First-principles data

Within r²SCAN, trigonal HfZrBiAs (P-3m1, no. 164) is found to have a main component Vzz of the EFG tensor at Hf of -5.60 ×10²¹ V/m², an asymmetry parameter of the electric field gradient at Hf of 0.00, a Hf NQCC (absolute value) of 457 MHz, a highest NQR transition frequency for Hf of 97.9 MHz, a main component Vzz of the EFG tensor at Zr of -1.57 ×10²¹ V/m² and an asymmetry parameter of the electric field gradient at Zr of 0.00.